formula  space group  system  functional  remark  surface energy σ [J/m²]
monoclinic Rb2WF4Cl2(010)  #12  6.2 Å thick  PET-MAD-S 1.6 (machine-learned potential)  -  0.4
monoclinic Mo3Al8(100)  #12  4.5 Å thick  r2SCAN+SOC  -  2.3
trigonal Hf2ZrC2N(11-20)  #164  6.5 Å thick  HSE  doubtful: it includes the strain energy of another functional's geometry  3.5
orthorhombic Ca2GeP2(100)  #36  7.6 Å thick  PBEsol+D3(BJ)  doubtful: it includes the strain energy of another functional's geometry  1.1